Calculated properties

We ran optB88-vdW on a neutral Se vacancy (V_{Se}) (site 9 of 9) in monoclinic Hf4SnSe9Te (#8) (30-atom cell) and found that its calculated energy gap between occupied and unoccupied states is 0.028 eV.
When Br substituting for O (next to 1 Sn and 2 Ti) in Sn2TiO4 (P42/mbc) (1 in 16) is calculated with r2SCAN+D3(BJ)-ATM, the calculated energy gap between occupied and unoccupied states is 0.403 eV.
We ran CAM-B3LYP on Ti substituting for Sc in YScO3 (Pnma) (1 in 8) and found that its calculated energy gap between occupied and unoccupied states is 6.184 eV, its total spin magnetic moment of the cell is 1 μB and its largest single-site spin moment (m_max) is 0.754 μB.
When Bi substituting for Se in stannite Cu2CdGeSe4 (I-42m) (1 in 16) is calculated with HSE06, the calculated energy gap between occupied and unoccupied states is 0.000 eV.